{"formula": "a free-standing (10-10) film of 6 cation layers cut from wurtzite (P63mc) ZnO", "case": "2×1 cell, with 2 H2O taken up on each face per 34 Å² cell", "xc": "r2SCAN+rVV10", "remark": "not checked against measurements", "formation energy from bulk wurtzite (P63mc) and free H2O molecules at 0 K [meV per cation]": -25.0}
{"formula": "(11-20) slab in vacuum with 10 cation layers cleaved from bulk wurtzite GaN (space group P6_3mc)", "case": "H2O coverage of 3 per 29 Å² on each side", "xc": "one-shot HSE06 on r2SCAN+rVV10 orbitals and geometries", "remark": "not checked against measurements", "formation energy from bulk wurtzite (P63mc) and free H2O molecules at 0 K [meV per cation]": -175.7}
{"formula": "a free-standing (110) film of 10 cation layers cut from zinc blende (F-43m) AlN", "case": "indexed on a 4.4 × 4.4 × 4.4 Å cell, 2×2 cell, with 5 H2O taken up on each face per 54 Å² cell", "xc": "one-shot HSE06 on r2SCAN+rVV10 orbitals and geometries", "remark": "not checked against measurements", "formation energy from bulk wurtzite (P63mc) and free H2O molecules at 0 K [meV per cation]": -180.9, "energy of the crystal that it was cut from relative to the bulk wurtzite (P63mc) phase [meV per cation]": 51.4}